First-principles data

SevenNet-0 (machine-learned potential) predicts that a neutral missing As atom (VAs) (site 8 of 10) in triclinic InGaAl8As10 (space group P1) (pure-element reservoirs, 40-atom supercell) has an energy of formation of 3.31 eV. DFT (LDA) predicts that a neutral missing Nb atom (VNb) in layered LiNbO2 (pure-element reservoirs, 32-atom supercell) (remark: doubtful) has an energy of formation of 4.27 eV. DFT-PBE gives the neutral Li interstitial (Li_i) in tetragonal NbP (space group I41md) (in the phosphorus-rich limit, using a cell of 36 atoms) (remark: doubtful: it includes the strain energy of another functional's geometry) an energy of formation of 1.18 eV. MACE-MPA-0 (machine-learned potential) gives a neutral N vacancy in InN (space group F-43m) (32-atom cell, In-rich) an energy of formation of 1.27 eV. DFT-PBE gives a neutral W vacancy (6-fold site) in Hf2ZrW3N6 (space group P-6) (36-atom cell, from the pure elements) (remark: doubtful: it includes the strain energy of another functional's geometry) an energy of formation of 2.04 eV. DFT-PBEsol gives a neutral P vacancy (site 1 of 5) in GaB4P5 (space group Cm) (30-atom cell, from the pure elements) an energy of formation of 5.21 eV. DFT-PBEsol gives a neutral V vacancy (site 2 of 3) in TaVN2 (space group P3) (36-atom cell, from the pure elements) an energy of formation of 5.32 eV. r²SCAN+D3(BJ) predicts that a neutral N vacancy in Ta2CN (space group P3m1) (36-atom cell, from the pure elements) has an energy of formation of 1.98 eV.